Relaxed structures from a DFT study of Zr substituting for Si at the coincidence interface of Si-terminated CoSi2(111) with Ta-terminated WC-type TaN(0001)

They can include metastable forms and reference structures, such as a clean host or a free molecule. Learned potentials proposed many of the starting structures, and made any amorphous part.

A periodic cell (Co35N36Si69Ta48Zr), relaxed in r2SCAN with the first 45 atoms held:
189
Lattice="9.3964 3.255 0 -7.5171 6.51 0 -0.1639 0.9145 26.5371" pbc="T T T"
Si 1.687 0.742 0.128
Si -0.131 4.011 0.103
Si 3.576 4.045 0.129
Si 7.318 3.988 0.099
Si -3.946 4.058 0.101
Si -2.024 7.272 0.135
Si 1.707 7.274 0.096
N 1.868 2.199 21.622
N -0.972 2.737 21.575
N 6.531 3.838 21.599
N 3.727 4.382 21.619
N 0.939 4.903 21.608
N -1.88 5.462 21.583
N -4.708 6.033 21.604
N 5.61 6.568 21.572
N -2.832 8.194 21.626
N 2.803 7.103 21.67
N -0.011 7.632 21.677
N 1.852 9.805 21.669
Ta 0.573 3.221 23.025
Ta 5.259 4.99 23.018
Ta -3.072 6.56 23.031
Ta -2.212 3.837 23.082
Ta 8.086 4.396 23.073
Ta 2.438 5.461 23.113
Ta -0.325 5.97 23.085
Ta -5.94 7.055 23.11
Ta 4.397 7.661 23.074
Ta -1.253 8.77 23.114
Ta 3.425 2.756 23.169
Ta 1.547 8.18 23.328
Si 5.187 3.729 25.204
Si 1.699 3.808 25.207
Si 3.328 7.011 25.234
Si -0.369 7.232 25.238
Si -4.138 7.261 25.209
Si 1.672 10.322 25.232
Si -2.219 3.852 25.54
Co -0.35 2.758 25.626
Co -2.204 6.015 25.647
Co 5.301 6.028 25.629
Co -5.937 5.936 25.697
Co 1.456 6.027 25.702
Co -0.284 9.345 25.703
Co 3.421 2.764 26.134
Si -0.249 1.815 1.565
Si -2.113 5.082 1.573
Si 1.632 5.081 1.583
Si 5.388 5.09 1.569
Si -0.235 8.34 1.582
Si 3.518 8.329 1.579
Si 3.488 1.818 1.791
Co -4.008 3.989 2.34
Co -0.257 3.98 2.336
Co 7.253 3.995 2.333
Co 1.626 7.244 2.339
Co 1.583 0.714 2.372
Co 3.501 4.025 2.372
Co -2.107 7.229 2.368
Si -2.148 2.897 3.122
Si 5.373 2.905 3.138
Si -4.031 6.143 3.142
Si -0.246 6.135 3.125
Si 3.49 6.179 3.141
Si 1.582 9.398 3.127
Si 1.594 2.9 3.153
Si -0.354 3.944 4.649
Si 7.154 3.957 4.644
Si 1.516 0.71 4.668
Si -4.123 3.961 4.652
Si 3.394 3.962 4.671
Si -2.241 7.209 4.667
Si 1.526 7.204 4.652
Co -2.256 2.864 5.408
Co 1.517 2.872 5.449
Co 5.254 2.869 5.422
Co -4.136 6.132 5.421
Co -0.367 6.108 5.406
Co 3.386 6.113 5.434
Co 1.511 9.378 5.4
Si -0.374 8.286 6.126
Si -0.388 1.777 6.171
Si 3.373 1.778 6.202
Si -2.263 5.022 6.164
Si 1.493 5.036 6.223
Si 5.256 5.032 6.202
Si 3.373 8.286 6.162
Si -2.363 2.816 7.692
Si 1.401 2.87 7.723
Si 5.183 2.861 7.685
Si -4.229 6.069 7.679
Si -0.444 6.066 7.682
Si 3.311 6.073 7.709
Si 1.421 9.344 7.677
Co -0.463 8.277 8.402
Co -0.519 1.759 8.482
Co 3.291 1.764 8.547
Co -2.366 4.954 8.478
Co 3.291 8.217 8.479
Co 1.387 5.03 8.579
Co 5.185 4.974 8.551
Si -6.151 7.174 9.036
Si -2.309 7.153 8.971
Si -0.492 3.901 9.294
Si 7.06 3.876 9.289
Si 3.26 4.033 9.269
Si 5.151 7.122 9.279
Si 1.348 7.215 9.269
Si -0.728 8.169 10.61
Si -0.451 1.704 10.726
Si -2.433 4.811 10.732
Si 3.234 8.219 10.682
Si 3.186 2.199 10.766
Si 5.179 4.875 10.82
Co -2.833 7.112 11.12
Zr 1.244 5.112 11.197
Co -5.904 7.149 11.231
Co 5.208 6.983 11.749
Co 7.092 3.59 11.807
Co -0.634 3.77 11.897
Co 0.956 7.491 11.904
Co 3.381 4.12 12.046
Si -2.384 2.502 12.195
Si 5.046 2.602 12.229
Si -1.176 6.231 12.208
Si 1.472 2.55 12.327
Si -4.384 5.925 12.297
Si 1.755 9.571 12.296
Si 3.168 6.518 12.37
Ta 5.358 4.945 14.195
Ta -2.174 3.926 14.331
Ta 8.173 4.428 14.33
Ta -3.023 6.635 14.336
Ta -5.92 7.137 14.275
Ta 3.477 2.794 14.387
Ta -0.214 6.017 14.415
Ta 4.451 7.666 14.389
Ta 1.654 8.156 14.423
Ta -1.13 8.746 14.367
Ta 0.619 3.379 14.451
Ta 2.513 5.437 14.461
N 1.9 2.232 15.829
N -0.939 2.789 15.838
N 6.614 3.864 15.784
N 3.798 4.388 15.828
N -1.845 5.508 15.84
N -4.653 6.048 15.799
N 5.672 6.557 15.792
N -2.761 8.226 15.822
N 1.913 9.836 15.81
N 0.977 4.937 15.92
N 2.867 7.099 15.873
N 0.06 7.654 15.875
Ta 5.349 4.939 17.24
Ta 3.472 2.767 17.275
Ta 0.642 3.306 17.299
Ta -2.177 3.858 17.261
Ta 8.164 4.399 17.26
Ta 2.536 5.482 17.312
Ta -0.29 6.031 17.304
Ta -3.109 6.577 17.263
Ta -5.929 7.113 17.26
Ta 4.411 7.657 17.274
Ta 1.597 8.2 17.305
Ta -1.224 8.742 17.275
N 1.893 2.216 18.727
N -0.94 2.758 18.719
N 6.585 3.852 18.711
N 3.772 4.389 18.726
N 0.951 4.935 18.743
N -1.869 5.48 18.721
N -4.689 6.026 18.715
N 5.646 6.564 18.708
N 0.016 7.654 18.75
N -2.805 8.196 18.726
N 1.889 9.819 18.735
N 2.828 7.112 18.751
Ta 3.443 2.76 20.19
Ta 0.625 3.297 20.17
Ta -2.197 3.845 20.157
Ta 8.134 4.379 20.174
Ta 5.318 4.931 20.155
Ta 2.504 5.476 20.199
Ta -0.309 6.016 20.192
Ta -3.134 6.564 20.164
Ta -5.957 7.1 20.186
Ta 4.379 7.653 20.177
Ta 1.562 8.187 20.239
Ta -1.255 8.727 20.191

A periodic cell (Co35N36Si69Ta48Zr), relaxed in r2SCAN with the first 45 atoms held:
189
Lattice="9.3964 3.255 0 -7.5171 6.51 0 -0.1639 0.9145 26.5371" pbc="T T T"
Si 1.687 0.742 0.128
Si -0.131 4.011 0.103
Si 3.576 4.045 0.129
Si 7.318 3.988 0.099
Si -3.946 4.058 0.101
Si -2.024 7.272 0.135
Si 1.707 7.274 0.096
N 1.868 2.199 21.622
N -0.972 2.737 21.575
N 6.531 3.838 21.599
N 3.727 4.382 21.619
N 0.939 4.903 21.608
N -1.88 5.462 21.583
N -4.708 6.033 21.604
N 5.61 6.568 21.572
N -2.832 8.194 21.626
N 2.803 7.103 21.67
N -0.011 7.632 21.677
N 1.852 9.805 21.669
Ta 0.573 3.221 23.025
Ta 5.259 4.99 23.018
Ta -3.072 6.56 23.031
Ta -2.212 3.837 23.082
Ta 8.086 4.396 23.073
Ta 2.438 5.461 23.113
Ta -0.325 5.97 23.085
Ta -5.94 7.055 23.11
Ta 4.397 7.661 23.074
Ta -1.253 8.77 23.114
Ta 3.425 2.756 23.169
Ta 1.547 8.18 23.328
Si 5.187 3.729 25.204
Si 1.699 3.808 25.207
Si 3.328 7.011 25.234
Si -0.369 7.232 25.238
Si -4.138 7.261 25.209
Si 1.672 10.322 25.232
Si -2.219 3.852 25.54
Co -0.35 2.758 25.626
Co -2.204 6.015 25.647
Co 5.301 6.028 25.629
Co -5.937 5.936 25.697
Co 1.456 6.027 25.702
Co -0.284 9.345 25.703
Co 3.421 2.764 26.134
Si -0.172 1.843 1.563
Si -5.807 5.098 1.574
Si -2.036 5.108 1.57
Si 1.702 5.11 1.578
Si 5.462 5.115 1.563
Si -0.159 8.368 1.578
Si 3.594 1.852 1.782
Co -3.92 4.021 2.329
Co -0.171 4.013 2.338
Co 7.345 4.032 2.33
Co 1.711 7.276 2.339
Co 1.679 0.746 2.367
Co 3.588 4.059 2.369
Co -2.007 7.26 2.374
Si -2.049 2.94 3.13
Si 1.701 2.938 3.134
Si 5.481 2.947 3.13
Si -3.92 6.181 3.124
Si -0.142 6.172 3.143
Si 3.595 6.217 3.126
Si 1.685 9.437 3.134
Si -3.924 4.018 4.636
Si 7.355 4.037 4.641
Si 1.707 7.279 4.649
Si 1.715 0.766 4.661
Si -0.169 4.027 4.651
Si 3.591 4.019 4.663
Si -2.033 7.284 4.669
Co -2.051 2.95 5.421
Co 1.706 2.934 5.415
Co 5.485 2.95 5.407
Co -3.907 6.188 5.398
Co -0.166 6.196 5.435
Co 3.59 6.184 5.403
Co 1.709 9.457 5.413
Si 3.598 1.856 6.139
Si 3.597 8.361 6.108
Si -0.177 1.861 6.177
Si -2.035 5.106 6.208
Si 1.713 5.101 6.177
Si 5.477 5.115 6.19
Si -0.16 8.374 6.184
Si 1.709 2.936 7.707
Si -2.066 2.957 7.71
Si 5.494 2.974 7.682
Si 3.588 6.146 7.678
Si -3.875 6.213 7.67
Si -0.16 6.196 7.714
Si 1.733 9.46 7.687
Co 3.644 1.873 8.429
Co 3.688 8.312 8.373
Co -0.215 1.885 8.497
Co 1.7 5.092 8.488
Co 5.453 5.12 8.518
Co -0.147 8.395 8.498
Co -2.025 5.112 8.552
Si -5.825 7.252 9.063
Si 1.761 7.284 9.074
Si -1.984 7.274 9.198
Si -3.845 3.995 9.292
Si 7.313 4.045 9.274
Si -0.158 4.055 9.341
Si 3.574 4.056 9.291
Si 3.797 8.288 10.6
Si -0.229 1.901 10.729
Si 1.709 5.216 10.744
Si 5.388 5.121 10.786
Si -2.056 5.152 10.842
Si -0.318 8.433 10.759
Zr 3.554 1.729 10.867
Co -6.017 7.101 11.338
Co 1.801 7.613 11.271
Co 7.209 4.024 11.693
Co -3.848 3.89 11.844
Co -0.158 4.23 11.794
Co 3.471 4.165 11.829
Co -2.046 7.173 12.026
Si -1.905 2.834 12.23
Si 3.475 6.396 12.203
Si 0.169 6.533 12.174
Si 1.607 2.784 12.293
Si 5.336 3.034 12.251
Si 1.592 9.581 12.348
Si -4.256 6.019 12.368
Ta 5.323 4.949 14.178
Ta 3.435 2.777 14.287
Ta -5.978 7.118 14.254
Ta 0.515 3.312 14.445
Ta -2.229 3.909 14.423
Ta 8.105 4.375 14.37
Ta 2.461 5.418 14.371
Ta 4.391 7.649 14.382
Ta 1.569 8.082 14.366
Ta -1.199 8.685 14.384
Ta -0.374 5.97 14.463
Ta -3.097 6.602 14.473
N 1.862 2.216 15.795
N 6.55 3.845 15.799
N 3.745 4.379 15.77
N -4.722 6.022 15.828
N 5.604 6.556 15.817
N 2.812 7.062 15.838
N 1.861 9.792 15.798
N -0.998 2.748 15.869
N 0.918 4.91 15.893
N -1.92 5.483 15.927
N 0.001 7.621 15.876
N -2.816 8.209 15.854
Ta 5.301 4.923 17.237
Ta 3.428 2.757 17.256
Ta 0.605 3.288 17.293
Ta -2.222 3.835 17.296
Ta 8.122 4.375 17.272
Ta 2.491 5.462 17.28
Ta -0.329 6.008 17.321
Ta -3.161 6.563 17.306
Ta -5.975 7.094 17.255
Ta 4.358 7.637 17.275
Ta 1.553 8.177 17.29
Ta -1.268 8.729 17.285
N 1.866 2.205 18.721
N -0.965 2.744 18.729
N 6.553 3.84 18.715
N 3.739 4.379 18.715
N 0.928 4.921 18.738
N -1.898 5.468 18.742
N -4.727 6.013 18.726
N 5.609 6.549 18.716
N 2.796 7.096 18.742
N -2.839 8.193 18.733
N 1.86 9.801 18.733
N -0.011 7.642 18.751
Ta 3.426 2.756 20.187
Ta 0.611 3.29 20.169
Ta -2.214 3.838 20.167
Ta 8.118 4.371 20.177
Ta 5.299 4.923 20.154
Ta 2.49 5.469 20.191
Ta -0.322 6.01 20.196
Ta -3.151 6.559 20.174
Ta -5.974 7.094 20.186
Ta 4.359 7.645 20.179
Ta 1.548 8.18 20.236
Ta -1.271 8.721 20.193

A periodic cell (Co35N36Si69Ta48Zr), relaxed in r2SCAN with the first 45 atoms held:
189
Lattice="9.3964 3.255 0 -7.5171 6.51 0 -0.1639 0.9145 26.5371" pbc="T T T"
Si 1.687 0.742 0.128
Si -0.131 4.011 0.103
Si 3.576 4.045 0.129
Si 7.318 3.988 0.099
Si -3.946 4.058 0.101
Si -2.024 7.272 0.135
Si 1.707 7.274 0.096
N 1.868 2.199 21.622
N -0.972 2.737 21.575
N 6.531 3.838 21.599
N 3.727 4.382 21.619
N 0.939 4.903 21.608
N -1.88 5.462 21.583
N -4.708 6.033 21.604
N 5.61 6.568 21.572
N -2.832 8.194 21.626
N 2.803 7.103 21.67
N -0.011 7.632 21.677
N 1.852 9.805 21.669
Ta 0.573 3.221 23.025
Ta 5.259 4.99 23.018
Ta -3.072 6.56 23.031
Ta -2.212 3.837 23.082
Ta 8.086 4.396 23.073
Ta 2.438 5.461 23.113
Ta -0.325 5.97 23.085
Ta -5.94 7.055 23.11
Ta 4.397 7.661 23.074
Ta -1.253 8.77 23.114
Ta 3.425 2.756 23.169
Ta 1.547 8.18 23.328
Si 5.187 3.729 25.204
Si 1.699 3.808 25.207
Si 3.328 7.011 25.234
Si -0.369 7.232 25.238
Si -4.138 7.261 25.209
Si 1.672 10.322 25.232
Si -2.219 3.852 25.54
Co -0.35 2.758 25.626
Co -2.204 6.015 25.647
Co 5.301 6.028 25.629
Co -5.937 5.936 25.697
Co 1.456 6.027 25.702
Co -0.284 9.345 25.703
Co 3.421 2.764 26.134
Si -0.148 1.845 1.566
Si -5.778 5.1 1.579
Si -2.006 5.103 1.567
Si 1.73 5.11 1.582
Si 5.492 5.105 1.563
Si -0.132 8.365 1.577
Si 3.631 1.848 1.79
Co -3.883 4.011 2.33
Co -0.136 4.017 2.34
Co 7.379 4.022 2.329
Co 1.746 7.281 2.345
Co 1.708 0.752 2.367
Co 3.621 4.054 2.377
Co -1.971 7.251 2.373
Si -2.002 2.928 3.139
Si 5.522 2.939 3.144
Si -3.888 6.174 3.107
Si 3.633 6.216 3.126
Si 1.737 2.937 3.162
Si -0.099 6.173 3.16
Si 1.725 9.44 3.162
Si -3.843 3.996 4.637
Si -0.096 4.032 4.647
Si 7.425 4.018 4.63
Si 3.661 4.005 4.674
Si -5.754 7.277 4.663
Si -1.949 7.27 4.662
Si 1.783 7.283 4.654
Co -1.946 2.913 5.436
Co 5.574 2.926 5.428
Co -3.846 6.181 5.368
Co 3.663 6.175 5.405
Co 1.758 2.944 5.463
Co -0.069 6.199 5.468
Co 1.765 9.453 5.466
Si 3.666 1.841 6.104
Si -1.96 5.092 6.129
Si 3.676 8.345 6.122
Si 1.809 5.114 6.238
Si 5.551 5.107 6.173
Si -0.086 1.841 6.261
Si -0.077 8.356 6.259
Si -3.795 6.146 7.61
Si -1.917 2.925 7.7
Si 5.613 2.949 7.679
Si 1.815 2.968 7.718
Si 0.015 6.221 7.735
Si 3.705 6.167 7.683
Si 1.831 9.403 7.724
Co 3.726 1.865 8.384
Co -1.883 5.091 8.435
Co 3.773 8.305 8.401
Co 5.586 5.106 8.497
Co 1.866 5.142 8.62
Co -0.052 1.826 8.729
Co -0.007 8.355 8.707
Si -5.632 7.203 8.981
Si -1.989 7.242 8.999
Si 7.404 4.029 9.142
Si -3.767 4.013 9.231
Si 0.011 4.097 9.231
Si 3.726 4.048 9.256
Si 1.925 7.305 9.393
Si 3.447 1.985 10.534
Si -1.815 4.957 10.604
Si -5.569 5.141 10.642
Si 5.626 5.051 10.715
Si -0.022 2.401 10.944
Si 2.003 5.204 10.927
Si -0.935 8.163 10.863
Co -5.857 7.415 11.161
Zr 1.237 9.543 11.419
Co -3.562 4.089 11.67
Co 3.845 3.907 11.829
Co 2.405 7.263 11.946
Co 0.085 4.483 12.007
Si -1.947 2.389 12.244
Si 4.099 6.065 12.23
Si -4.273 6.261 12.246
Si 1.866 2.913 12.294
Co 6.355 3.544 12.254
Co -1.858 6.233 12.325
Si 0.352 6.844 12.278
Si -2.724 8.371 12.421
Ta 2.433 5.447 14.249
Ta -6.019 7.117 14.233
Ta -2.249 3.89 14.329
Ta 5.277 4.91 14.321
Ta 4.348 7.672 14.299
Ta 1.529 8.171 14.341
Ta 3.409 2.786 14.429
Ta 0.519 3.302 14.423
Ta 8.083 4.343 14.381
Ta -1.244 8.696 14.433
Ta -0.382 5.981 14.489
Ta -3.178 6.617 14.469
N 1.831 2.213 15.823
N -1.012 2.755 15.837
N 6.534 3.833 15.835
N 3.722 4.402 15.818
N -4.76 6.018 15.819
N 5.592 6.559 15.799
N 2.781 7.075 15.774
N 1.855 9.803 15.813
N 0.907 4.91 15.854
N -1.934 5.476 15.881
N -0.014 7.625 15.892
N -2.851 8.203 15.895
Ta 4.343 7.637 17.249
Ta 3.406 2.76 17.293
Ta 0.59 3.291 17.282
Ta -2.238 3.838 17.268
Ta 8.109 4.379 17.273
Ta 5.287 4.931 17.257
Ta 2.474 5.47 17.259
Ta -0.343 6.008 17.313
Ta -3.177 6.556 17.304
Ta -5.992 7.093 17.258
Ta 1.54 8.178 17.282
Ta -1.282 8.724 17.308
N 1.849 2.205 18.728
N -0.976 2.749 18.719
N 6.547 3.842 18.725
N 3.723 4.388 18.722
N 0.919 4.924 18.729
N -1.909 5.464 18.733
N -4.74 6.008 18.72
N 5.599 6.556 18.709
N 2.788 7.097 18.729
N -2.85 8.188 18.744
N 1.851 9.801 18.733
N -0.017 7.64 18.754
Ta 3.419 2.757 20.195
Ta 0.604 3.292 20.167
Ta -2.22 3.838 20.161
Ta 8.114 4.373 20.177
Ta 5.293 4.926 20.158
Ta 2.483 5.472 20.187
Ta -0.327 6.009 20.192
Ta -3.157 6.556 20.174
Ta -5.98 7.093 20.187
Ta 4.354 7.645 20.173
Ta 1.544 8.18 20.234
Ta -1.275 8.721 20.199

A periodic cell (Co35N36Si69Ta48Zr), relaxed in r2SCAN with the first 45 atoms held:
189
Lattice="9.3964 3.255 0 -7.5171 6.51 0 -0.1639 0.9145 26.5371" pbc="T T T"
Si 1.687 0.742 0.128
Si -0.131 4.011 0.103
Si 3.576 4.045 0.129
Si 7.318 3.988 0.099
Si -3.946 4.058 0.101
Si -2.024 7.272 0.135
Si 1.707 7.274 0.096
N 1.868 2.199 21.622
N -0.972 2.737 21.575
N 6.531 3.838 21.599
N 3.727 4.382 21.619
N 0.939 4.903 21.608
N -1.88 5.462 21.583
N -4.708 6.033 21.604
N 5.61 6.568 21.572
N -2.832 8.194 21.626
N 2.803 7.103 21.67
N -0.011 7.632 21.677
N 1.852 9.805 21.669
Ta 0.573 3.221 23.025
Ta 5.259 4.99 23.018
Ta -3.072 6.56 23.031
Ta -2.212 3.837 23.082
Ta 8.086 4.396 23.073
Ta 2.438 5.461 23.113
Ta -0.325 5.97 23.085
Ta -5.94 7.055 23.11
Ta 4.397 7.661 23.074
Ta -1.253 8.77 23.114
Ta 3.425 2.756 23.169
Ta 1.547 8.18 23.328
Si 5.187 3.729 25.204
Si 1.699 3.808 25.207
Si 3.328 7.011 25.234
Si -0.369 7.232 25.238
Si -4.138 7.261 25.209
Si 1.672 10.322 25.232
Si -2.219 3.852 25.54
Co -0.35 2.758 25.626
Co -2.204 6.015 25.647
Co 5.301 6.028 25.629
Co -5.937 5.936 25.697
Co 1.456 6.027 25.702
Co -0.284 9.345 25.703
Co 3.421 2.764 26.134
Si -0.172 1.868 1.566
Si -5.805 5.126 1.579
Si -2.039 5.137 1.573
Si 1.703 5.14 1.578
Si 5.463 5.149 1.566
Si -0.163 8.396 1.581
Si 3.594 1.893 1.787
Co -0.17 4.045 2.334
Co -3.918 4.061 2.336
Co 7.344 4.063 2.334
Co 1.711 7.309 2.337
Co 1.682 0.779 2.367
Co 3.591 4.103 2.372
Co -2.015 7.293 2.377
Si -2.048 2.978 3.13
Si 1.704 2.979 3.124
Si 5.477 2.987 3.133
Si -0.144 6.212 3.129
Si 3.595 6.264 3.145
Si 1.687 9.476 3.14
Si -3.924 6.226 3.159
Si -3.922 4.107 4.646
Si -0.175 4.096 4.645
Si 7.354 4.104 4.646
Si 1.709 7.356 4.646
Si 1.715 0.832 4.665
Si 3.594 4.123 4.667
Si -2.058 7.356 4.676
Co -2.057 3.029 5.426
Co 1.715 3.011 5.396
Co 5.471 3.031 5.408
Co -0.177 6.274 5.411
Co 3.601 6.31 5.432
Co 1.716 9.522 5.423
Co -3.926 6.265 5.458
Si -0.169 1.941 6.147
Si 1.714 5.192 6.126
Si 3.598 1.948 6.179
Si -5.805 5.209 6.232
Si -2.039 5.191 6.224
Si 5.468 5.199 6.196
Si -0.178 8.453 6.17
Si -2.066 3.055 7.701
Si 1.717 3.069 7.668
Si 5.463 3.089 7.683
Si -3.886 6.312 7.729
Si -0.193 6.308 7.688
Si 3.605 6.321 7.693
Si 1.687 9.585 7.682
Co 1.734 5.223 8.404
Co -0.198 1.999 8.456
Co 3.632 2.01 8.487
Co 5.432 5.229 8.533
Co -0.212 8.513 8.479
Co -2.01 5.223 8.584
Co 3.595 8.498 8.605
Si 1.737 0.952 9.02
Si 1.666 7.38 8.999
Si -3.815 4.1 9.24
Si 3.549 4.14 9.284
Si -0.088 4.165 9.273
Si 7.313 4.175 9.261
Si -2.049 7.401 9.316
Si 1.767 5.444 10.617
Si 3.545 1.925 10.725
Si -0.158 1.977 10.654
Si -0.28 8.601 10.732
Si -5.346 4.962 10.812
Si 5.345 5.219 10.794
Zr -1.883 5.23 11.212
Co -5.948 7.105 11.195
Co 1.9 7.759 11.16
Co 7.172 4.167 11.685
Co 3.277 4.155 11.8
Co 0.352 4.269 11.882
Co -2.102 7.537 11.915
Co -3.783 3.836 12.084
Si 5.232 3.18 12.188
Si 3.446 6.41 12.248
Si 0.272 6.781 12.224
Si 1.729 2.517 12.288
Si -4.211 6.35 12.315
Si 1.622 9.691 12.298
Si -1.527 2.862 12.389
Ta 5.299 4.917 14.22
Ta 3.462 2.732 14.317
Ta -5.951 7.089 14.274
Ta 1.564 8.088 14.332
Ta -1.211 8.691 14.336
Ta 0.54 3.267 14.42
Ta 8.111 4.351 14.388
Ta 2.445 5.378 14.363
Ta -0.37 5.946 14.413
Ta -3.078 6.533 14.449
Ta 4.376 7.627 14.399
Ta -2.252 3.876 14.475
N 1.869 2.187 15.804
N 6.539 3.825 15.799
N 3.737 4.357 15.785
N -4.715 6.007 15.833
N 5.594 6.536 15.837
N 2.802 7.044 15.824
N -0.002 7.608 15.841
N -2.807 8.179 15.837
N 1.863 9.772 15.798
N -0.982 2.729 15.872
N 0.904 4.887 15.872
N -1.905 5.448 15.921
Ta 5.298 4.906 17.246
Ta 3.429 2.739 17.259
Ta 0.607 3.271 17.289
Ta -2.22 3.818 17.307
Ta 8.122 4.358 17.275
Ta 2.485 5.445 17.275
Ta -0.328 5.995 17.304
Ta -3.155 6.547 17.299
Ta -5.972 7.077 17.26
Ta 4.355 7.621 17.278
Ta 1.55 8.161 17.278
Ta -1.267 8.71 17.272
N 1.866 2.193 18.722
N -0.962 2.732 18.731
N 6.553 3.826 18.715
N 3.736 4.368 18.715
N 0.926 4.912 18.732
N -1.895 5.459 18.74
N -4.725 6.002 18.725
N 5.607 6.538 18.721
N 2.793 7.085 18.738
N -0.012 7.631 18.742
N -2.837 8.18 18.729
N 1.859 9.788 18.732
Ta 3.426 2.749 20.186
Ta 0.612 3.285 20.168
Ta -2.214 3.832 20.169
Ta 8.118 4.365 20.178
Ta 5.298 4.916 20.156
Ta 2.488 5.463 20.189
Ta -0.321 6.005 20.191
Ta -3.15 6.553 20.173
Ta -5.974 7.088 20.187
Ta 4.358 7.639 20.18
Ta 1.547 8.174 20.233
Ta -1.27 8.715 20.19

A slab (Co35N36Si69Ta48Zr), relaxed in r2SCAN with the first 45 atoms held:
189
Lattice="9.3964 3.255 0 -7.5171 6.51 0 0 0 37.41" pbc="T T F"
N -0.974 2.744 13.722
N -3.788 3.32 13.722
N 6.529 3.841 13.749
N 0.934 4.908 13.749
N -1.882 5.469 13.722
N -4.71 6.039 13.749
N -0.03 0.044 13.817
N 4.682 1.687 13.768
N 1.865 2.205 13.768
N 3.722 4.386 13.768
N 2.799 7.108 13.817
N -0.016 7.635 13.817
Ta -1.312 1.146 15.223
Ta 0.571 3.227 15.17
Ta -2.215 3.844 15.227
Ta -5.002 4.412 15.223
Ta 5.255 4.995 15.17
Ta -0.329 5.974 15.223
Ta -3.073 6.565 15.17
Ta 1.574 0.55 15.258
Ta 6.261 2.263 15.258
Ta 3.423 2.759 15.314
Ta 2.434 5.465 15.258
Ta 1.544 8.184 15.473
Si -0.207 0.553 17.38
Si 5.188 3.728 17.352
Si 1.702 3.803 17.352
Si 3.328 7.006 17.38
Si -0.368 7.228 17.38
Si -4.138 7.257 17.352
Si -2.215 3.844 17.686
Co -0.345 2.753 17.779
Co 7.234 2.831 17.846
Co -5.937 5.933 17.846
Co -2.204 6.009 17.779
Co 1.456 6.023 17.846
Co 5.302 6.026 17.779
Co 3.423 2.759 18.279
Si 1.526 1.652 18.813
Si -0.294 4.922 18.784
Si 7.155 4.897 18.784
Si -4.108 4.968 18.784
Si 3.413 4.956 18.813
Si -2.187 8.18 18.813
Si 1.544 8.184 18.778
Zr -0.633 4.391 4.306
Ta 1.548 0.592 6.493
Ta -1.274 1.138 6.475
Ta 6.248 2.217 6.493
Ta 3.421 2.755 6.491
Ta 0.633 3.277 6.545
Ta -2.249 3.833 6.54
Ta -5.034 4.382 6.491
Ta 5.299 4.934 6.489
Ta 2.476 5.47 6.476
Ta -0.327 6.053 6.547
Ta -3.148 6.552 6.473
Ta 1.538 8.187 6.498
N -0.021 0.044 7.971
N 4.677 1.677 7.966
N 1.878 2.199 7.993
N -0.963 2.751 7.981
N 6.554 3.843 7.966
N 3.736 4.386 7.966
N 0.925 4.933 7.984
N -1.906 5.477 7.981
N -4.722 6.014 7.966
N 5.59 6.549 7.989
N 2.795 7.102 7.971
N -0.015 7.668 7.997
Ta 1.544 0.587 9.411
Ta -1.275 1.13 9.405
Ta 6.242 2.219 9.411
Ta 3.426 2.759 9.408
Ta 0.607 3.3 9.415
Ta -2.217 3.844 9.411
Ta -5.038 4.389 9.408
Ta 5.3 4.928 9.403
Ta 2.483 5.473 9.408
Ta -0.333 6.018 9.42
Ta -3.154 6.558 9.4
Ta 1.546 8.187 9.422
N -0.024 0.042 10.878
N 4.677 1.678 10.864
N 1.862 2.212 10.867
N -0.964 2.753 10.86
N -3.786 3.305 10.858
N 6.555 3.842 10.86
N 3.732 4.386 10.864
N 0.922 4.931 10.865
N -1.898 5.473 10.86
N -4.722 6.017 10.86
N 2.793 7.103 10.877
N -0.016 7.646 10.881
Ta 1.541 0.588 12.331
Ta -1.28 1.122 12.32
Ta 6.244 2.214 12.331
Ta 3.423 2.759 12.331
Ta 0.608 3.297 12.306
Ta -2.215 3.844 12.301
Ta -5.039 4.396 12.32
Ta 5.297 4.929 12.304
Ta 2.485 5.475 12.33
Ta -0.325 6.015 12.322
Ta -3.152 6.562 12.303
Ta 1.544 8.184 12.375
Si -0.338 2.75 20.26
Si 7.188 2.765 20.27
Si -5.973 6.004 20.269
Si -2.203 6.014 20.261
Si 1.536 6.016 20.268
Si 5.297 6.026 20.257
Si 3.425 2.756 20.472
Co -4.087 4.934 21.033
Co -0.337 4.92 21.034
Co 7.175 4.94 21.032
Co 1.539 8.181 21.038
Co 1.513 1.65 21.071
Co 3.423 4.969 21.066
Co -2.178 8.164 21.072
Si -0.364 0.577 21.835
Si 1.537 3.846 21.839
Si 5.309 3.85 21.84
Si 3.427 7.127 21.839
Si -2.216 3.849 21.85
Si -4.089 7.089 21.86
Si -0.316 7.077 21.861
Si 1.557 1.662 23.376
Si -4.087 4.931 23.353
Si -0.335 4.927 23.355
Si 3.427 4.934 23.368
Si 7.181 4.947 23.352
Si -2.207 8.177 23.379
Si 1.533 8.176 23.358
Co -0.342 0.587 24.118
Co 1.548 3.84 24.126
Co 5.307 3.845 24.127
Co 3.425 7.106 24.127
Co -2.214 3.865 24.158
Co -4.072 7.087 24.162
Co -0.344 7.08 24.165
Si -0.335 2.757 24.866
Si 3.43 2.758 24.882
Si 7.182 2.755 24.87
Si -5.975 6.015 24.87
Si 1.551 6.008 24.878
Si 5.302 6.016 24.873
Si -2.211 6.011 24.997
Si -0.333 0.586 26.417
Si 1.543 3.84 26.429
Si 5.31 3.834 26.429
Si 3.432 7.106 26.43
Si -2.22 3.855 26.454
Si -4.074 7.099 26.455
Si -0.334 7.078 26.458
Co 7.193 2.746 27.166
Co -0.341 2.752 27.164
Co 3.425 2.766 27.185
Co -5.969 6.023 27.166
Co 1.564 6.005 27.182
Co 5.298 6.004 27.179
Co -2.209 6.011 27.355
Si 1.539 1.682 27.945
Si -4.109 4.914 27.932
Si -0.307 4.916 27.935
Si 7.18 4.91 27.938
Si -2.213 8.203 27.934
Si 1.563 8.181 27.943
Si 3.43 4.922 27.964
Si 3.426 2.746 29.479
Si 7.194 2.685 29.463
Si -0.391 2.779 29.463
Si -5.915 6.05 29.463
Si 1.547 6.015 29.479
Si 5.315 6.013 29.477
Co 1.488 1.747 30.23
Co 7.148 4.832 30.222
Co 3.431 4.924 30.249
Co -3.916 5.027 30.172
Co -0.501 5.021 30.175
Co -2.208 7.973 30.173
Co 1.647 8.192 30.226
Si -0.332 0.584 30.848
Si 5.302 3.67 30.833
Si 1.413 3.926 30.837
Si 3.575 7.171 30.836
Si -2.218 3.71 30.857
Si -0.212 7.15 30.861
Si -4.198 7.166 30.862
